First-principles data

Within r²SCAN+U+rVV10, CrBr2Cl [C2/m] is found to have a mean electron mass of 4.10 electron masses.
La4SbTeSe2 [Imma] was studied in r²SCAN+rVV10, where its colour CIELAB (L*) equals 56, its colour CIELAB (a*) equals -6, its colour CIELAB (b*) equals -4 and its colour CIELAB (C*) equals 7.
Y3O2F5 [Pnma] was studied in r2SCAN meta-GGA, where its bulk over shear modulus equals 2.10, its longitudinal sound speed equals 5.95 km/s, its transverse sound speed equals 3.21 km/s, its mean sound speed equals 3.59 km/s, its Debye temperature equals 454 K and its minimum lattice thermal conductivity equals 1.2 W/(m K).
monoclinic GaS2Tl was studied in r²SCAN+rVV10, where its mean Bader basin volume (Tl) equals 29.4 Å³, its mean Bader basin volume (Ga) equals 12.2 Å³ and its mean Bader basin volume (S) equals 28.4 Å³.
intermetallic Ba3Ag2Zn [Pnma] was studied in r2SCAN meta-GGA, where its mean Bader basin volume (Ba) equals 35.6 Å³, its mean Bader basin volume (Ag) equals 42.7 Å³ and its mean Bader basin volume (Zn) equals 28.6 Å³.
C14H24AuKN2O6S2 [P-1] was studied in r²SCAN+rVV10, where its hole mass (at 13° from b) equals 10 m_e and its hole mass (at 20° from the normal to the bc plane) equals 23 m_e.
intermetallic Ta8NbMo2 [C2/m] was studied in r2SCAN meta-GGA, where its volume equals 17.5 Å³ per atom.
NbMnFeAl [F-43m] was studied in r2SCAN meta-GGA, where its log moment slope with log volume equals 1.00 and its hydrostatic bulk modulus equals 139 GPa.
CuMnIn4S8 [R3m] was studied in r2SCAN meta-GGA, where its magnetisation equals 0.16 T and its spin polarisation at Fermi level equals 100 %.
intermetallic CrRu6Ir2 [C2/m] was studied in r2SCAN meta-GGA, where its electrons per atom (filled shells, Cr 3d) equals 5.0, its band centre from the Fermi level (filled shells, Cr 3d) equals -2.20 eV, its electrons per atom (filled shells, Ru 4d) equals 7.2, its band centre from the Fermi level (filled shells, Ru 4d) equals -3.30 eV, its electrons per atom (filled shells, Ir 5d) equals 7.8 and its band centre from the Fermi level (filled shells, Ir 5d) equals -3.92 eV.
Within r2SCAN meta-GGA, Cs3Pb2MgF9 (cesium lead magnesium fluoride) [P-3m1] is found to have a mean Bader basin volume (Cs) of 33.4 Å³, a mean Bader basin volume (Pb) of 20.4 Å³, a mean Bader basin volume (Mg) of 4.6 Å³ and a mean Bader basin volume (F) of 15.8 Å³.
Within r2SCAN meta-GGA, intermetallic Ca3Pt5Zn6 [Pmmn] is found to have a calculated band gap with spin-orbit coupling of 0.00 eV.